First-principles data

Calculations on one CO2 molecule in a-SiO2 (lowest-energy interstitial site of one cell, centre 3.04 Å from the nearest pristine host atom, shortest nonbonded contact O···O 3.04 Å) with r2SCAN+rVV10 (remark: not checked against measurements; a learned potential made the glass) yield a solution energy (from the free gas, negative if bound) of -0.58 eV and a zero-point correction to the solution energy of 0.02 eV. Calculations on a free-standing (10-10) film of 12 cation layers cut from α (corundum, R-3c) Al2O3 (indexed on a 4.8 × 4.8 × 13.0 Å cell, bare) with r2SCAN+rVV10 (remark: not checked against measurements) yield an effective coordination number in cation layer 1 (counted from the surface, mean of both faces) of 3.8, an effective coordination number in cation layer 2 (counted from the surface, mean of both faces) of 5.0, an effective coordination number in cation layer 3 (counted from the surface, mean of both faces) of 5.5, an effective coordination number in cation layer 4 (counted from the surface, mean of both faces) of 5.7, an effective coordination number in cation layer 5 (counted from the surface, mean of both faces) of 5.8 and an effective coordination number in cation layer 6 (counted from the surface, mean of both faces) of 5.8. With PBE0-D3(BJ), we obtain for the gas-phase reaction In(OEt) → In(OH) + C2H4 (remark: not checked against measurements) a reaction enthalpy at 298 K of 66.6 kJ/mol and a reaction entropy at 298 K and 1 bar of 145 J/(mol K). Calculations on an O atom (bonded to 3 In and 1 Zn at 1.93 to 2.30 Å) in In-Ga-Zn oxide (amorphous, 3:2:1 metal atomic ratio) (quenched structure 1, no defects) with r2SCAN with semicore states (remark: such values missed their lab check; a learned potential made the glass; the sign means little, as η is near 1) yield a quadrupole coupling C_Q of ¹⁷O of -2.07 MHz. With HSE06-D3(BJ)//r2SCAN+rVV10, we obtain for the etch step (*Ge)3GeCl + HF(g) → (*Ge)2GeClF + *GeH (HF breaking the Ge-Ge back bond) on Cl-Ge(111) surface with each top Ge atom singly terminated (cell area 1.25 nm²) (remark: r2SCAN+rVV10 missed its lab check on barriers) an activation barrier (from the adsorbed state) of 2.57 eV, a transition-state energy (relative to the separated reactants) of 2.43 eV and a reverse barrier of 1.28 eV. Calculations on the gas-phase reaction HCOOH → HCO + OH with a collision-limit estimate on r2SCAN-D4//PBE0-D3(BJ) with Lindemann falloff (remark: not checked against measurements) yield a log10 of an upper bound on the rate constant in s⁻¹ (300 °C, in 100 Pa of N2) of -26.4. With ωB97X-D3(BJ), we obtain for gaseous Hf(N(SiH3)2)I3 a dipole moment of 2.38 D. With ωB97M-V/SMD//B3LYP-D4, we obtain for the aqueous cleavage of the Si-N bond of Si(NHSiH3)2(OH)-NHSiH3 (a cluster model of silicon nitride) by NH2OH (by its O) (explicit solvation by 3 further H2O, 1 mol dm⁻³ etchant, by an associative mechanism) (remark: this method missed its lab check; ωB97M-V's Si-N barriers are far below those from measured etch rates) a Gibbs energy barrier at 25 °C (largest rise from the reactants or any minimum reached first) of 65.5 kJ/mol, a log10 of the Eyring rate per bond in s⁻¹ (25 °C, 1 mol/L of etchant) of 1.3 and a log10 of the second-order Eyring rate constant per bond in L mol⁻¹ s⁻¹ (25 °C, dilute limit) of 1.3. Calculations on rutile-structured TiO2 with 4 fluorine substituted for oxygen and 1 missing titanium atom per 8 formula units (minimum-energy configuration among those sampled, fully optimized, C2/m symmetry, axes as in undistorted rutile, ordered a ≤ b) with r2SCAN+rVV10 (remark: not checked against measurements) yield a lattice constant a of 4.607 Å, a lattice constant b of 4.607 Å, a lattice constant c of 2.956 Å, a volume per formula unit of 31.37 Å³ and a largest deviation of a cell angle from 90° of 0.4 degrees. Calculations on N(CH3)2 adlayer/HfSi(210) (Si-terminated, b < c < a) (supercell area of 1.07 nm²) with RPBE//rev-vdW-DF2 (remark: not checked against measurements; the surface itself rearranges) yield a mean formation energy per adsorbate (6.5 per nm², against CH4(g), NH3(g) and H2(g)) of 3.29 eV. Calculations on the second intermediate species formed when an aqueous OH⁻ ion breaks the silicon–germanium bond of the SiGe model compound SiH3-GeH3 (3 further explicit waters, etchant at 1 mol/L, associative path; at this point: with the bond broken and a new group on the center) with B3LYP-D4/C-PCM yield a Si-Ge distance (bond to the leaving group) of 4.169 Å, a Si-O distance (new bond) of 1.656 Å and an angle between the new bond and the bond to the leaving group of 77 degrees. With rev-vdW-DF2, we obtain for EtCp adsorbed on Ir(111) (remark: this method missed its lab check) a formation energy (against CH4(g) and H2(g)) of 4.65 eV. With r2SCAN meta-GGA, we obtain for Cl substituting for Rh at the Σ3 (112)[1-10] symmetric tilt grain boundary in CsCl-type RhAl (one solute atom per 0.87 nm²) (remark: not checked against measurements) a Rice-Wang change in the work of separation per solute atom (negative if embrittling) (solute at its most stable site on either fracture surface) of -4.81 eV, a change in the work of separation per area (solute at its most stable site on either fracture surface) of -0.89 J/m² and a free-surface segregation energy from a substitutional site in bulk RhAl (negative if bound) (solute at its most stable site on either fracture surface) of -6.49 eV. Calculations on methoxo(methyl)bis(methylcyclopentadienyl)hafnium adsorbed on a-MoO3 with 4.1 OH/nm² (Mo native oxide model) (surface cell area 1.46 nm²) with transition-state theory on optB88-vdW//r2SCAN+rVV10 (remark: not checked against measurements; a lower, reacted state exists; an electron probably moves on adsorption; one patch of a glass that a learned potential made) yield a Arrhenius activation energy of molecular desorption (250 °C) of 1.25 eV, a log10 of the rate constant of molecular desorption in s⁻¹ (150 °C) of 4.2, a log10 of the rate constant of molecular desorption in s⁻¹ (250 °C) of 7.1, a log10 of the rate constant of molecular desorption in s⁻¹ (350 °C) of 9.0 and a log10 of the rate constant of molecular desorption in s⁻¹ (450 °C) of 10.4. With r2SCAN on r2SCAN+rVV10 geometries, we obtain for a surface O atom (bonded to 3 Ti; 0.1 Å below the adsorbate-free surface's top heavy atom; one of 3 alike) beside reacted Sn(NMe2)4 (split into C6H20N3Sn (with H2 from the slab, with no bond to the surface) and C2H7N (with H from the slab, with no bond to the surface)) on O-terminated TiN(111) (1 ML of O on the sites of the next N layer, with H on one third of the O atoms) (areal coverage of 1.08 per square nanometer) (remark: an idealized termination; other products may be lower) a Bader charge of O (ground state) of -1.23 e and a Bader charge of O (with the core hole, counting its charge) of -0.81 e. Calculations on the dissociation of gaseous FeO(OH)2 into FeO(OH) and OH with CCSD(T)//ωB97X-D3(BJ) (remark: not checked against measurements; some of this molecule's thresholds have a large triples correction; a ground state's spin is unsure) yield a bond dissociation energy at 0 K of 2.95 eV. Calculations on the reaction Ni(iPr-amd)* → Ni(CH3CH(CH3)NC(CH2)NCH(CH3)CH3)* + H* on Si-terminated NiSi2(111) (iPr-amd: N,N'-diisopropylacetamidinate) with RPBE//rev-vdW-DF2 (remark: the barrier may be too low, as DFT didn't follow the whole path) yield an activation barrier from the adsorbed reactant of 1.70 eV. With TASK on r2SCAN geometries, we obtain for 3C-SiC (F-43m) with Bi on 6.25% of the Si sites (3.0×10²¹ cm⁻³) (periodic array of neutral dopants, at the undoped r2SCAN lattice, no spin-orbit coupling) (remark: not checked against measurements) a Fermi level above the conduction band edge (undoped host with as many electrons in rigid bands) of 1.031 eV and a density of states at the Fermi level (undoped host with as many electrons in rigid bands) of 5.2e+21 per eV per cm³. With r2SCAN+rVV10, we obtain for perovskite-type CaTiO3 ((001) film at +3% biaxial strain, space group Pmn21) (remark: not checked against measurements) a calculated band gap of 3.2 eV. Calculations on the reaction GeH3C4H9(g) → GeH2C4H9* + H* (dissociative adsorption) at the two atoms of one dimer (bare Si and bare Si) on H-terminated Si(001)-2×1 (except at the reaction site) (cell area 2.36 nm²) with r2SCAN+rVV10 (remark: this method missed its lab check on barriers) yield an activation barrier (from the adsorbed state) of 0.24 eV, a transition-state energy (relative to the separated reactants) of -0.41 eV, a reverse barrier of 2.31 eV and an overall barrier (largest rise from any state to a later one) of 0.24 eV. With DFT-LDA, we obtain for Y-doped polar orthorhombic ZrO2 (Pca2₁) with Y on 6.25% of cation sites and charge-compensating vacancies on 1.56% of O sites ((001) layer under equibiaxial strain of -1%, one Zr30Y2O63 special quasi-random cell, domain-wall-free polarization reversal through the tetragonal phase) (remark: not checked against measurements) a switching barrier of 25.3 meV per formula unit, an energy of the reversed state relative to the start, with the dopants left in place of 13.8 meV per formula unit and a spontaneous polarization (half the charge switched along c) of 52.1 μC/cm². Calculations on the transition state for diffusion of C into the W(110) surface (1.8 C atoms/nm², between its most stable site up to 2.15 Å deep and that 2.15 to 4.3 Å deep) with rev-vdW-DF2 yield a vibrational frequency of C in the fixed host (lower of two modes across the path) of 716 cm⁻¹ and a vibrational frequency of C in the fixed host (higher of two modes across the path) of 730 cm⁻¹. With PBE0-D3(BJ)/SMD//B3LYP-D4, we obtain for the aqueous-phase Ge-O bond-breaking reaction between the HF2⁻ anion and GeH3-OH (3 added explicit waters, c(etchant) = 1 mol/L, associative path instead of the lowest path located) (remark: this method missed its lab check; rough, as a constrained structure stands in for a saddle) a Gibbs energy barrier at 25 °C (largest rise from the reactants or any minimum reached first) of 64.0 kJ/mol. Calculations on a polycrystalline IrAl (CsCl prototype) BEOL interconnect line with a 1 nm non-conducting liner (trench twice as deep as wide, 295 K, diffuse (p = 0) walls, grain length equal to conductor width) with PBEsol + a Boltzmann-Landauer line model (remark: not checked against measurements; some of the line model's inputs missed their lab checks; the grain boundaries' resistance may not be converged) yield a resistance per length (8 nm wide trench) of 17500 Ω/μm, a resistance per length (10 nm wide trench) of 7910 Ω/μm, a resistance per length (15 nm wide trench) of 2030 Ω/μm, a resistance per length (20 nm wide trench) of 806 Ω/μm, a resistance per length (50 nm wide trench) of 50.1 Ω/μm and a resistance per length (12 nm wide trench) of 4240 Ω/μm.